Relaxed structures from a DFT study of these cases:
- an O vacancy near the interface of amorphous SiO2 on amorphous InGaZnO4 (model 2)
- an O vacancy with added H near the interface of amorphous SiO2 on amorphous InGaZnO4 (model 2)

They can include metastable forms and reference structures, such as a clean host or a free molecule. Learned potentials proposed many of the starting structures, and made any amorphous part.

A periodic cell (Ga20HIn20O149Si35Zn20, charge +1), relaxed in r2SCAN:
245
Lattice="11 0 0 0 11 0 0 0 26.7144" pbc="T T T"
O 7.29 1.964 0.075
O 3.26 9.064 0.065
In 10.823 9.244 0.109
Zn 9.186 1.416 0.29
In 8.485 6.053 0.623
Zn 10.815 3.724 0.719
O 6.789 7.407 0.847
O 9.685 10.724 1.029
O 6.654 9.979 1.091
Ga 2.507 10.576 1.11
Zn 2.658 7.62 1.308
O 9.625 7.92 1.335
Zn 6.065 0.841 1.397
O 4.231 0.161 1.705
O 4.001 6.327 1.685
O 1.334 9.218 1.769
Zn 2.457 2.559 1.851
O 9.549 2.674 1.896
O 1.615 0.901 2.15
In 7.627 3.691 2.139
O 1.182 4.109 2.055
In 8.325 9.404 2.383
Zn 10.562 0.861 2.519
O 9.491 5.461 2.46
O 3.808 3.478 2.745
In 5.736 6.774 2.655
Zn 10.666 6.995 2.742
O 1.54 6.963 2.957
O 6.573 1.986 3.055
In 2.857 5.281 3.194
Ga 4.576 10.391 3.388
O 7.485 7.74 3.531
O 3.564 8.874 3.628
O 8.946 10.973 3.575
In 10.886 3.775 3.684
O 6.801 5.169 3.711
Ga 1.679 8.723 3.681
O 6.371 10.318 3.813
Zn 4.822 2.489 4.024
Ga 8.537 6.024 4.09
O 0.164 1.804 4.224
Ga 7.352 0.839 4.439
Zn 1.9 0.96 4.351
O 4.447 6.369 4.419
O 3.864 0.736 4.452
O 0.94 10.144 4.625
O 9.995 7.084 4.667
O 9.268 4.367 4.762
O 1.557 4.736 5.028
Zn 10.085 0.295 5.187
Zn 6.88 8.787 5.184
Ga 5.717 5.24 5.38
O 4.523 3.751 5.521
Ga 3.72 7.793 5.483
O 8.61 1.534 5.642
O 1.812 7.894 5.553
O 5.009 9.1 5.981
Ga 2.732 3.721 6.125
O 6.677 6.839 6.149
O 6.154 1.122 6.159
In 0.223 6.405 6.219
O 8.275 9.717 6.166
O 2.349 1.887 6.266
In 4.303 0.166 6.495
O 6.989 4.331 6.493
Ga 1.073 9.577 6.48
In 9.063 3.377 6.579
O 10.978 0.087 6.926
O 4.013 6.721 7.028
Zn 7.875 0.48 7.288
Zn 6.169 2.76 7.325
O 2.678 9.999 7.265
O 9.528 5.442 7.356
Ga 7.697 5.898 7.405
Ga 0.908 1.576 7.453
O 10.93 3.124 7.527
Zn 5.568 7.839 7.526
O 10.866 8.417 7.476
Ga 9.036 8.931 7.621
O 2.845 4.181 7.89
O 8.045 2.325 8.184
O 1.093 6.16 8.2
Ga 2.995 6.024 8.37
O 8.134 7.541 8.44
O 4.462 0.674 8.573
Zn 0.065 4.573 8.837
O 8.378 10.231 8.823
Zn 3.371 2.575 8.872
O 1.712 1.471 9.103
O 5.416 3.107 9.052
O 7.171 5.329 9.133
O 5.398 8.799 9.099
In 3.527 9.794 9.177
Ga 0.672 7.891 9.25
O 2.588 7.812 9.539
O 4.171 5.807 9.821
Ga 8.73 6.218 9.845
Ga 8.6 2.726 9.883
Ga 5.647 4.691 9.967
O 0.522 9.642 10.052
Zn 9.838 10.618 10.072
O 9.98 1.551 10.193
O 9.459 4.415 10.236
O 10.341 7.115 10.24
In 7.064 8.975 10.298
In 5.258 1.351 10.465
Ga 0.718 2.02 10.528
O 1.029 3.862 10.806
O 3.677 2.675 10.857
O 7.342 2.159 11.143
Ga 3.715 7.125 11.14
O 3.506 10.655 11.079
O 7.895 7.15 11.229
O 6.1 10.635 11.357
O 8.741 9.767 11.555
Ga 2.724 3.954 11.659
O 5.867 4.764 11.801
In 1.581 10.146 11.775
O 5.308 7.877 11.913
Zn 10.535 4.667 11.964
O 0.926 1.136 12.112
O 2.991 5.713 12.238
In 9.655 7.969 12.293
O 2.712 8.306 12.272
In 7.641 0.41 12.489
Zn 6.876 3.392 12.697
In 6.692 6.432 12.81
In 4.426 9.678 12.765
O 10.772 6.312 12.854
Zn 1.481 7.027 13.115
O 0.294 9.083 13.314
O 2.578 3.428 13.426
O 6.189 1.832 13.542
O 8.063 4.726 13.528
O 10.319 3.439 13.618
O 2.425 10.506 13.836
O 9 0.751 13.902
In 0.954 2.1 13.916
O 8.161 7.594 13.888
In 3.505 5.049 14.262
O 5.601 10.472 14.257
O 5.301 6.184 14.48
Si 1.126 9.846 14.517
Si 9.145 4.078 14.572
Si 5.618 0.991 14.818
O 2.166 6.47 14.984
O 0.16 0.048 15.072
Si 9.516 0.009 15.209
O 4.155 1.542 15.273
Si 8.165 8.121 15.416
O 8.901 9.543 15.4
O 8.27 3.046 15.473
O 9.827 5.024 15.713
O 4.014 8.175 15.699
O 1.631 2.468 15.763
Si 5.299 7.191 15.788
O 1.435 8.87 15.764
O 6.608 8.093 15.898
Si 2.487 7.681 16.015
O 6.59 1.173 16.125
Si 3.15 2.391 16.187
O 3.852 3.966 16.23
O 8.949 7.279 16.54
O 9.189 0.831 16.559
Si 7.977 1.895 16.563
Si 9.387 5.821 17.045
O 5.082 6.183 17.043
Si 4.624 4.71 17.503
O 2.42 7.23 17.555
O 3.145 1.878 17.71
O 8.168 5.129 17.862
O 5.89 3.861 17.961
O 7.992 2.49 18.078
O 10.585 5.98 18.117
O 0.685 0.764 18.466
Si 7.391 3.906 18.563
Si 2.023 1.665 18.843
O 3.637 4.755 18.761
Si 2.462 7.759 19.076
O 2.756 9.342 19.12
O 9.897 9.634 19.134
O 1.461 3.082 19.367
Si 10.794 10.947 19.558
Si 10.809 6.373 19.668
O 1.065 7.372 19.774
O 2.894 0.874 19.976
O 3.584 7.025 19.976
O 7.383 4.092 20.186
Si 3.743 5.444 20.226
O 9.586 7.232 20.308
O 9.755 0.885 20.42
Si 9.261 8.809 20.414
Si 2.494 10.357 20.362
O 0.049 5.009 20.522
O 0.912 10.413 20.624
Si 1.235 3.92 20.721
O 7.647 8.926 20.681
O 5.174 5.293 20.922
O 2.588 4.739 21.114
Si 6.393 4.395 21.437
O 9.831 9.647 21.73
O 3.24 9.798 21.658
Si 9.377 0.231 21.871
O 0.901 2.826 21.864
O 5.81 2.998 21.996
Si 7.271 9.484 22.175
O 7.802 0.044 22.265
O 5.697 9.422 22.471
O 4.574 0.793 22.632
O 7.054 5.216 22.688
Si 4.322 10.213 22.759
O 10.076 1.17 22.982
Si 0.309 2.201 23.213
Si 5.147 2.162 23.19
O 8.016 8.535 23.268
O 9.462 5.367 23.578
O 3.941 2.993 23.927
Si 7.916 5.312 24.04
O 1.387 1.385 24.109
O 10.879 3.418 24.167
O 1.061 5.787 24.177
O 3.724 9.864 24.22
O 6.27 1.887 24.34
Si 10.7 4.962 24.529
Si 8.632 8.179 24.705
O 3.274 7.322 24.776
O 7.914 6.661 25.007
O 10.197 8.274 25.044
O 7.491 4.102 25.069
Si 2.248 6.173 25.207
Si 3.901 8.729 25.352
Si 3.677 3.355 25.482
Si 6.585 2.841 25.607
O 3.018 4.813 25.611
O 5.485 8.596 25.599
Si 1.308 1.372 25.732
O 7.957 9.117 25.837
O 10.345 5.144 26.133
O 2.65 2.284 26.234
O 5.135 3.319 26.217
O 1.427 10.849 26.256
O 10.986 2.048 26.366
O 1.456 6.77 26.549
H 0.62 6.263 26.678
Si 6.631 8.789 26.702

A periodic cell (Ga20HIn20O149Si35Zn20, charge +1), relaxed in r2SCAN:
245
Lattice="11 0 0 0 11 0 0 0 26.7144" pbc="T T T"
In 10.993 8.986 0.044
O 7.254 2.006 0.1
O 3.425 9.082 0.138
Zn 9.22 1.337 0.258
In 8.634 5.903 0.536
Zn 10.911 3.661 0.653
O 6.835 7.441 0.807
O 9.827 10.628 0.949
O 6.712 10.002 1.055
Ga 2.573 10.556 1.106
Zn 2.624 7.568 1.253
O 9.604 7.858 1.306
Zn 6.075 0.864 1.403
O 4.282 0.178 1.747
O 3.961 6.283 1.707
H 7.262 7.646 1.698
Zn 2.532 2.543 1.802
O 9.584 2.615 1.836
O 1.406 9.217 1.804
O 1.686 0.89 2.148
In 7.667 3.642 2.116
O 1.201 4.054 2.052
In 8.484 9.502 2.291
Zn 10.671 0.828 2.445
O 9.527 5.384 2.461
Zn 10.666 6.952 2.713
O 3.819 3.47 2.789
In 5.581 6.717 2.795
O 1.523 6.945 2.998
O 6.603 1.991 3.078
In 2.779 5.234 3.203
O 7.417 7.755 3.285
Ga 4.618 10.37 3.41
O 9.003 0.019 3.537
In 10.864 3.714 3.64
O 6.78 5.166 3.729
Ga 1.738 8.705 3.668
O 3.637 8.826 3.654
O 6.418 10.325 3.819
Zn 4.84 2.469 4.048
Ga 8.539 5.908 4.073
O 0.2 1.767 4.199
Zn 1.942 0.943 4.34
Ga 7.388 0.837 4.445
O 3.897 0.709 4.476
O 4.374 6.293 4.499
O 0.991 10.118 4.625
O 9.214 4.236 4.713
O 9.93 7.022 4.65
O 1.527 4.703 5.044
Zn 6.913 8.774 5.109
Zn 10.139 0.295 5.164
Ga 5.705 5.201 5.424
Ga 3.727 7.781 5.541
O 4.532 3.702 5.573
O 1.826 7.866 5.574
O 8.644 1.489 5.665
O 5.049 9.081 5.978
Ga 2.722 3.699 6.136
O 6.715 6.833 6.079
O 8.301 9.678 6.116
O 6.182 1.108 6.175
In 0.229 6.393 6.202
O 2.354 1.867 6.273
In 4.334 0.144 6.51
O 6.996 4.321 6.507
Ga 1.098 9.56 6.478
In 9.079 3.347 6.588
O -0.001 0.064 6.922
O 4.069 6.72 7.077
Zn 7.886 0.459 7.285
Zn 6.173 2.744 7.34
O 9.546 5.416 7.303
O 2.711 9.961 7.263
Ga 7.724 5.895 7.373
Ga 0.918 1.554 7.461
O 10.938 3.101 7.544
Zn 5.646 7.849 7.512
O 10.877 8.398 7.46
Ga 9.05 8.915 7.588
O 2.839 4.176 7.897
O 8.049 2.316 8.19
O 1.102 6.156 8.201
Ga 3.006 6.019 8.385
O 8.144 7.523 8.398
O 4.47 0.669 8.581
Zn 0.093 4.56 8.841
O 8.392 10.212 8.794
Zn 3.374 2.57 8.876
O 1.721 1.455 9.111
O 5.419 3.106 9.062
O 7.175 5.335 9.11
O 5.424 8.802 9.088
Ga 0.675 7.88 9.244
In 3.546 9.778 9.184
O 2.594 7.803 9.549
O 4.164 5.787 9.845
Ga 8.723 6.216 9.84
Ga 8.608 2.723 9.885
Ga 5.66 4.696 9.963
O 0.524 9.632 10.043
Zn 9.843 10.612 10.053
O 9.987 1.544 10.189
O 9.461 4.417 10.228
O 10.331 7.117 10.227
In 7.063 8.985 10.309
In 5.26 1.356 10.474
Ga 0.724 2.014 10.531
O 1.03 3.86 10.803
O 3.669 2.665 10.862
O 7.351 2.162 11.148
O 3.506 10.643 11.081
Ga 3.71 7.12 11.154
O 7.89 7.155 11.219
O 6.1 10.641 11.36
O 8.741 9.772 11.542
Ga 2.727 3.955 11.661
O 5.887 4.767 11.795
In 1.578 10.144 11.77
O 5.305 7.882 11.912
Zn 10.533 4.664 11.966
O 0.924 1.133 12.116
O 2.986 5.712 12.251
In 9.656 7.973 12.284
O 2.706 8.302 12.282
In 7.641 0.414 12.491
Zn 6.888 3.397 12.703
O 10.771 6.315 12.845
In 6.691 6.437 12.811
In 4.415 9.675 12.777
Zn 1.476 7.028 13.13
O 0.287 9.092 13.307
O 2.573 3.429 13.426
O 6.188 1.839 13.539
O 8.066 4.732 13.542
O 10.319 3.445 13.626
O 2.423 10.507 13.834
O 8.994 0.745 13.907
In 0.952 2.1 13.921
O 8.162 7.601 13.879
In 3.491 5.048 14.275
O 5.6 10.479 14.252
O 5.29 6.191 14.469
Si 1.121 9.852 14.512
Si 9.147 4.082 14.586
Si 5.615 0.998 14.815
O 2.154 6.47 15.002
O 0.159 0.056 15.069
Si 9.515 0.006 15.214
O 4.152 1.548 15.267
Si 8.159 8.121 15.411
O 8.916 9.533 15.404
O 8.271 3.044 15.48
O 9.826 5.022 15.733
O 4.002 8.184 15.688
O 1.633 2.479 15.765
Si 5.291 7.203 15.774
O 1.421 8.874 15.758
O 6.595 8.113 15.87
Si 2.478 7.692 16.023
O 6.585 1.175 16.122
Si 3.152 2.398 16.189
O 3.857 3.973 16.228
O 8.908 7.262 16.544
O 9.183 0.826 16.562
Si 7.971 1.891 16.568
O 5.087 6.195 17.03
Si 9.378 5.819 17.065
Si 4.627 4.725 17.5
O 2.418 7.271 17.57
O 3.152 1.884 17.71
O 8.179 5.112 17.899
O 5.888 3.871 17.962
O 7.977 2.477 18.085
O 10.578 6.015 18.128
O 0.685 0.79 18.465
Si 7.382 3.891 18.582
O 3.632 4.788 18.748
Si 2.022 1.692 18.841
Si 2.455 7.795 19.094
O 9.898 9.667 19.136
O 2.757 9.375 19.153
O 1.461 3.121 19.334
Si 10.792 10.981 19.56
Si 10.799 6.404 19.683
O 1.054 7.405 19.784
O 2.887 0.911 19.986
O 3.577 7.052 19.982
O 7.355 4.049 20.207
Si 3.739 5.471 20.218
O 9.572 7.268 20.315
O 9.758 0.918 20.427
Si 9.253 8.85 20.418
Si 2.486 10.398 20.389
O 0.05 5.032 20.525
O 0.903 10.452 20.634
Si 1.239 3.938 20.704
O 7.638 9.009 20.663
O 5.179 5.32 20.892
O 2.59 4.757 21.101
Si 6.362 4.399 21.445
O 9.83 9.673 21.739
O 3.208 9.856 21.706
O 0.936 2.807 21.82
Si 9.407 0.267 21.887
O 5.731 3.038 22.04
Si 7.256 9.566 22.158
O 7.834 0.105 22.293
O 5.682 9.588 22.444
O 4.411 0.904 22.731
O 7.033 5.228 22.683
Si 4.283 10.302 22.803
O 10.132 1.194 22.992
Si 0.393 2.201 23.2
O 7.952 8.553 23.225
Si 5.027 2.269 23.258
O 9.443 5.27 23.561
O 3.876 3.191 23.985
Si 7.903 5.306 24.029
O 1.462 1.358 24.086
O 0.048 3.442 24.148
O 0.99 5.893 24.244
O 3.762 9.884 24.272
O 6.14 1.947 24.408
Si 10.703 4.955 24.525
Si 8.629 8.194 24.634
O 3.25 7.343 24.805
O 10.189 8.281 24.931
O 7.931 6.674 24.971
O 7.435 4.135 25.087
Si 2.091 6.339 25.356
Si 3.923 8.715 25.372
Si 3.599 3.522 25.552
O 5.527 8.526 25.562
Si 1.367 1.339 25.71
Si 6.508 2.905 25.655
O 2.844 4.924 25.784
O 7.984 9.162 25.769
O 10.243 4.996 26.102
O 1.548 10.829 26.24
O 0.008 1.977 26.316
O 2.644 2.337 26.255
O 5.08 3.455 26.269
O 1.336 7.092 26.574
Si 6.662 8.871 26.619

A periodic cell (Ga20HIn20O149Si35Zn20, charge +1), relaxed in r2SCAN:
245
Lattice="11 0 0 0 11 0 0 0 26.7144" pbc="T T T"
O 7.289 1.929 0.023
In 10.961 8.989 0.085
O 3.349 9.092 0.125
Zn 9.264 1.308 0.292
Zn 10.813 3.727 0.731
In 8.485 6.107 0.721
O 6.766 7.409 0.838
O 9.799 10.598 0.969
O 6.666 9.974 1.087
Ga 2.538 10.575 1.12
Zn 2.64 7.578 1.277
Zn 6.089 0.817 1.444
O 9.633 7.858 1.362
O 4.253 0.182 1.748
O 4.018 6.332 1.71
Zn 2.465 2.565 1.835
O 9.543 2.602 1.85
O 1.382 9.225 1.816
O 1.17 4.097 2.062
O 1.644 0.901 2.167
In 7.682 3.675 2.195
In 8.385 9.39 2.331
Zn 10.618 0.798 2.499
O 9.506 5.402 2.475
In 5.742 6.795 2.679
Zn 10.726 6.907 2.728
O 3.814 3.471 2.753
O 1.575 6.95 3.008
O 6.596 1.978 3.07
In 2.883 5.278 3.205
Ga 4.595 10.385 3.413
O 7.519 7.733 3.511
O 8.975 10.962 3.534
In 10.927 3.743 3.724
O 6.816 5.166 3.715
Ga 1.714 8.717 3.688
O 3.6 8.867 3.688
O 6.393 10.311 3.823
Zn 4.832 2.477 4.026
Ga 8.554 6 4.11
O 0.176 1.77 4.228
Ga 7.385 0.818 4.435
Zn 1.923 0.945 4.357
O 4.467 6.358 4.442
O 3.887 0.731 4.478
O 0.96 10.127 4.641
O 9.244 4.293 4.731
O 10.025 7.029 4.665
O 1.57 4.713 5.04
Zn 10.107 0.252 5.179
Zn 6.918 8.775 5.171
Ga 5.735 5.228 5.388
O 4.541 3.736 5.527
Ga 3.749 7.795 5.501
O 8.638 1.496 5.644
O 1.838 7.883 5.584
O 5.056 9.089 6.005
Ga 2.752 3.702 6.133
O 6.715 6.826 6.141
O 8.324 9.698 6.149
O 6.183 1.107 6.177
In 0.26 6.402 6.228
O 2.36 1.876 6.275
In 4.338 0.148 6.508
O 7.005 4.317 6.499
Ga 1.099 9.564 6.492
In 9.077 3.349 6.576
O 10.994 0.066 6.938
O 4.047 6.712 7.043
Zn 7.891 0.463 7.286
Zn 6.183 2.747 7.334
O 9.553 5.419 7.337
O 2.706 9.989 7.273
Ga 7.726 5.88 7.403
Ga 0.92 1.558 7.457
O 10.94 3.105 7.532
Zn 5.611 7.825 7.531
O 10.888 8.4 7.486
Ga 9.061 8.917 7.618
O 2.864 4.17 7.895
O 8.06 2.313 8.186
O 1.114 6.147 8.214
Ga 3.017 6.012 8.374
O 8.16 7.525 8.435
O 4.479 0.667 8.584
Zn 0.074 4.562 8.831
O 8.391 10.216 8.816
Zn 3.383 2.561 8.875
O 1.722 1.46 9.109
O 5.431 3.1 9.059
O 7.187 5.323 9.133
O 5.419 8.785 9.105
In 3.55 9.782 9.183
Ga 0.688 7.88 9.259
O 2.604 7.807 9.547
O 4.183 5.796 9.83
Ga 8.612 2.722 9.883
Ga 8.741 6.213 9.851
Ga 5.662 4.686 9.968
O 0.532 9.633 10.053
Zn 9.852 10.611 10.062
O 9.988 1.544 10.197
O 9.47 4.411 10.236
O 10.355 7.106 10.248
In 7.079 8.974 10.301
In 5.269 1.348 10.473
Ga 0.726 2.015 10.528
O 1.037 3.857 10.809
O 3.685 2.668 10.86
O 7.355 2.158 11.146
Ga 3.722 7.122 11.141
O 3.518 10.649 11.081
O 7.905 7.148 11.23
O 6.112 10.63 11.359
O 8.754 9.765 11.552
Ga 2.733 3.95 11.656
O 5.877 4.76 11.803
In 1.591 10.146 11.772
O 5.315 7.872 11.914
Zn 10.547 4.665 11.966
O 0.931 1.133 12.113
O 2.993 5.712 12.236
In 9.665 7.967 12.294
O 2.718 8.303 12.277
In 7.657 0.41 12.481
Zn 6.881 3.388 12.701
In 6.699 6.429 12.809
In 4.432 9.67 12.765
O 10.777 6.307 12.864
Zn 1.484 7.028 13.114
O 0.297 9.088 13.308
O 2.584 3.429 13.425
O 6.192 1.822 13.535
O 8.063 4.72 13.54
O 10.32 3.435 13.621
O 2.429 10.509 13.834
O 8.993 0.738 13.914
In 0.961 2.1 13.914
O 8.168 7.59 13.888
In 3.507 5.056 14.255
O 5.593 10.464 14.26
O 5.301 6.195 14.473
Si 1.129 9.851 14.51
Si 9.147 4.07 14.578
Si 5.616 0.985 14.811
O 2.167 6.472 14.987
O 0.166 0.054 15.069
Si 9.524 10.997 15.213
O 4.159 1.548 15.268
Si 8.167 8.115 15.417
O 8.933 9.521 15.409
O 8.274 3.033 15.478
O 9.825 5.012 15.725
O 4.011 8.184 15.696
O 1.634 2.476 15.761
Si 5.3 7.206 15.777
O 1.43 8.874 15.759
O 6.605 8.115 15.882
Si 2.485 7.689 16.011
O 6.589 1.159 16.118
Si 3.155 2.402 16.178
O 3.858 3.978 16.215
O 9.188 0.813 16.565
Si 7.975 1.875 16.558
O 8.914 7.254 16.552
O 5.097 6.195 17.033
Si 9.381 5.806 17.056
Si 4.626 4.726 17.487
O 2.411 7.256 17.556
O 3.15 1.903 17.707
O 8.18 5.1 17.893
O 5.881 3.862 17.954
O 7.973 2.461 18.076
O 10.584 5.986 18.119
O 0.68 0.791 18.438
Si 7.379 3.876 18.559
O 3.629 4.792 18.736
Si 2.011 1.699 18.824
Si 2.438 7.801 19.07
O 2.754 9.38 19.118
O 9.874 9.662 19.104
O 1.443 3.122 19.333
Si 10.784 10.97 19.522
Si 10.793 6.402 19.666
O 1.033 7.424 19.761
O 2.87 0.917 19.974
O 3.552 7.064 19.974
O 7.346 4.027 20.191
Si 3.732 5.486 20.197
O 9.548 7.256 20.28
O 9.76 0.911 20.397
Si 9.229 8.839 20.384
Si 2.478 10.398 20.356
O 0.059 5.046 20.532
O 0.893 10.432 20.593
Si 1.241 3.944 20.702
O 7.617 8.995 20.657
O 5.188 5.364 20.857
O 2.601 4.756 21.092
Si 6.303 4.353 21.382
O 9.821 9.65 21.7
O 3.209 9.862 21.668
Si 9.413 0.243 21.849
O 0.944 2.827 21.833
O 5.584 3.01 21.901
Si 7.244 9.584 22.145
O 7.834 0.12 22.246
O 5.672 9.606 22.443
O 6.959 5.08 22.707
O 4.38 0.891 22.793
Si 4.255 10.286 22.8
O 10.174 1.117 22.964
Si 0.361 2.198 23.186
Si 4.986 2.292 23.204
O 7.953 8.611 23.237
O 9.453 5.41 23.472
Si 7.92 5.401 23.919
O 3.878 3.212 23.983
O 1.463 1.464 24.117
O 10.808 3.414 24.067
O 3.689 9.84 24.237
O 6.22 2.081 24.264
O 0.973 5.791 24.341
Si 10.627 4.937 24.502
Si 8.579 8.212 24.659
O 3.201 7.327 24.833
O 7.816 6.69 24.89
O 10.14 8.231 24.977
O 7.681 4.081 25.099
Si 2.083 6.305 25.425
Si 3.881 8.712 25.376
Si 6.541 2.834 25.637
Si 3.632 3.526 25.56
O 5.48 8.58 25.567
Si 1.374 1.397 25.741
H 8.553 4.176 25.655
O 2.893 4.92 25.829
O 7.934 9.113 25.829
O 9.952 4.875 26.023
O 5.159 3.48 26.207
O 1.527 10.88 26.248
O 0.03 2.066 26.342
O 2.698 2.343 26.271
O 1.303 7.028 26.637
Si 6.606 8.788 26.688

A periodic cell (Ga20In20O149Si35Zn20), relaxed in HSE06:
244
Lattice="11 0 0 0 11 0 0 0 26.7144" pbc="T T T"
O 7.224 1.933 0.027
In 10.992 8.99 0.051
O 3.399 9.1 0.108
Zn 9.205 1.285 0.242
In 8.57 6.008 0.581
Zn 10.816 3.672 0.684
O 6.85 7.311 0.801
O 9.802 10.579 0.936
O 6.674 9.875 1.098
Ga 2.563 10.567 1.112
Zn 2.687 7.576 1.25
Zn 6.083 0.768 1.338
O 9.674 7.829 1.298
O 4.058 6.334 1.727
O 4.273 0.161 1.751
Zn 2.473 2.58 1.794
O 9.542 2.564 1.822
O 1.416 9.221 1.809
In 7.644 3.633 2.037
O 1.168 4.079 2.045
O 1.675 0.9 2.151
In 8.443 9.329 2.272
Zn 10.634 0.792 2.435
O 9.519 5.392 2.422
In 5.814 6.735 2.642
Zn 10.766 6.87 2.65
O 3.784 3.463 2.795
O 6.603 1.954 3.022
O 1.608 6.947 2.989
In 2.91 5.288 3.207
Ga 4.607 10.393 3.425
O 7.537 7.732 3.487
O 8.998 10.903 3.494
In 10.927 3.714 3.668
O 6.853 5.163 3.727
Ga 1.732 8.715 3.671
O 3.608 8.882 3.708
O 6.391 10.315 3.852
Zn 4.86 2.47 4.019
Ga 8.601 5.97 4.037
O 0.176 1.755 4.191
Ga 7.447 0.797 4.311
Zn 1.93 0.94 4.335
O 4.496 6.361 4.437
O 3.896 0.73 4.496
O 10.057 7.016 4.612
O 0.977 10.119 4.634
O 9.332 4.322 4.742
O 1.596 4.726 5.035
Zn 6.931 8.77 5.149
Zn 10.12 0.258 5.151
Ga 5.775 5.235 5.365
O 4.579 3.747 5.529
Ga 3.764 7.794 5.483
O 8.607 1.485 5.585
O 1.847 7.888 5.574
O 5.058 9.09 6.013
Ga 2.784 3.718 6.115
In 0.289 6.394 6.162
O 6.701 6.827 6.168
O 8.327 9.69 6.152
O 6.156 1.113 6.254
O 2.351 1.907 6.266
In 4.347 0.137 6.521
In 9.056 3.333 6.529
O 7.038 4.322 6.496
Ga 1.117 9.573 6.481
O 0.015 0.083 6.911
O 4.015 6.746 7.055
Zn 7.843 0.451 7.236
Zn 6.178 2.769 7.334
O 9.563 5.434 7.313
O 2.711 10.001 7.29
Ga 0.917 1.584 7.439
Ga 7.741 5.888 7.394
O 10.893 3.097 7.514
Zn 5.591 7.83 7.533
O 10.902 8.427 7.489
Ga 9.076 8.924 7.61
O 2.882 4.18 7.881
O 8.072 2.314 8.169
O 1.104 6.16 8.184
Ga 3 6.014 8.37
O 8.18 7.535 8.43
O 4.446 0.673 8.617
Zn 10.962 4.62 8.728
O 8.393 10.218 8.808
Zn 3.364 2.576 8.889
O 1.687 1.508 9.108
O 5.439 3.119 9.074
O 7.168 5.363 9.127
O 5.423 8.795 9.116
Ga 0.673 7.889 9.25
In 3.555 9.776 9.193
O 2.582 7.814 9.566
O 4.154 5.802 9.844
Ga 8.61 2.729 9.863
Ga 8.714 6.246 9.856
Ga 5.651 4.713 9.965
O 0.513 9.632 10.079
Zn 9.848 10.628 10.055
O 9.973 1.557 10.232
O 9.454 4.429 10.216
O 10.338 7.119 10.246
In 7.097 9.024 10.265
In 5.278 1.372 10.454
Ga 0.71 2.029 10.546
O 3.7 2.679 10.876
O 1.033 3.839 10.896
O 7.358 2.173 11.144
O 3.491 10.613 11.095
Ga 3.68 7.116 11.162
O 7.876 7.19 11.229
O 6.108 10.656 11.34
O 8.739 9.783 11.55
Ga 2.731 3.933 11.694
O 5.904 4.786 11.796
In 1.571 10.139 11.787
Zn 10.536 4.675 11.964
O 5.26 7.864 11.95
O 0.931 1.133 12.127
O 2.983 5.698 12.266
In 9.639 7.984 12.289
O 2.678 8.294 12.297
In 7.645 0.429 12.465
Zn 6.882 3.402 12.705
In 6.672 6.457 12.806
In 4.408 9.666 12.76
O 10.74 6.328 12.854
Zn 1.45 7.028 13.144
O 0.267 9.088 13.322
O 6.189 1.829 13.54
O 2.609 3.425 13.466
O 10.316 3.434 13.646
O 8.057 4.717 13.58
O 2.394 10.505 13.845
O 8.938 0.694 13.939
In 0.965 2.114 13.914
O 8.136 7.602 13.888
O 5.55 10.477 14.247
In 3.489 5.069 14.282
O 5.285 6.191 14.488
Si 1.098 9.85 14.519
Si 9.144 4.061 14.605
Si 5.604 0.989 14.805
O 2.151 6.474 15.012
O 0.13 0.041 15.083
Si 9.493 10.974 15.235
O 4.159 1.564 15.278
Si 8.142 8.1 15.424
O 8.922 9.494 15.445
O 8.28 3.017 15.502
O 3.997 8.176 15.71
O 1.63 2.451 15.765
O 9.83 4.989 15.759
Si 5.283 7.197 15.79
O 1.417 8.873 15.763
O 6.583 8.11 15.891
Si 2.471 7.695 16.029
O 6.575 1.149 16.113
Si 3.147 2.402 16.189
O 3.835 3.981 16.238
O 8.874 7.216 16.545
O 9.158 0.79 16.584
Si 7.956 1.86 16.572
O 5.082 6.188 17.043
Si 9.366 5.791 17.079
Si 4.617 4.72 17.505
O 2.404 7.27 17.572
O 3.144 1.9 17.715
O 5.877 3.86 17.949
O 8.18 5.069 17.911
O 7.942 2.441 18.09
O 10.552 6.021 18.147
O 0.69 0.801 18.475
Si 7.364 3.86 18.582
O 3.637 4.79 18.761
Si 2.027 1.698 18.851
Si 2.45 7.797 19.091
O 2.754 9.375 19.145
O 9.903 9.682 19.148
O 1.47 3.119 19.364
Si 10.8 10.992 19.569
Si 10.795 6.415 19.695
O 1.054 7.409 19.78
O 2.898 0.903 19.977
O 3.572 7.059 19.978
O 7.329 4.024 20.201
Si 3.742 5.482 20.223
O 9.587 7.294 20.337
O 9.773 0.941 20.423
Si 9.262 8.874 20.433
Si 2.493 10.395 20.382
O 0.057 5.044 20.528
O 0.913 10.457 20.632
Si 1.242 3.952 20.723
O 7.651 9.024 20.67
O 5.185 5.346 20.888
O 2.593 4.774 21.107
Si 6.344 4.392 21.438
O 9.834 9.714 21.741
O 3.219 9.843 21.688
O 0.932 2.84 21.847
Si 9.404 0.305 21.882
O 5.67 3.043 21.999
Si 7.265 9.597 22.159
O 7.83 0.141 22.262
O 5.69 9.616 22.418
O 4.38 0.904 22.709
O 7.034 5.195 22.669
Si 4.284 10.302 22.791
O 10.106 1.248 22.983
Si 0.382 2.229 23.223
Si 4.991 2.272 23.23
O 7.961 8.616 23.241
O 9.437 5.212 23.548
O 3.845 3.186 23.96
Si 7.902 5.281 24.02
O 1.429 1.349 24.089
O 0.079 3.461 24.189
O 0.952 5.912 24.274
O 3.779 9.876 24.253
O 6.122 1.957 24.353
Si 10.675 4.963 24.56
Si 8.617 8.201 24.646
O 3.222 7.359 24.776
O 7.94 6.666 24.912
O 10.177 8.317 24.93
O 7.413 4.122 25.071
Si 2.084 6.351 25.355
Si 3.924 8.711 25.363
Si 3.584 3.526 25.528
Si 6.493 2.883 25.624
O 5.508 8.494 25.576
Si 1.344 1.355 25.717
O 2.859 4.941 25.749
O 7.95 9.085 25.818
O 10.169 5.019 26.114
O 2.618 2.363 26.236
O 5.065 3.432 26.231
O 1.544 10.853 26.248
O 10.986 1.982 26.317
O 1.361 7.092 26.59
Si 6.646 8.702 26.682
